Simulation summary

tetragonal intermetallic Nb$_2$VRh [P4/mmm], +1.5% (001) biaxial strain / DFT (r2SCAN) / volume per atom: 16.0 Å³ per atom
rhombohedral intermetallic LaFeCo$_2$ [R-3m] / DFT (r2SCAN) / volume per atom: 18.4 Å³ per atom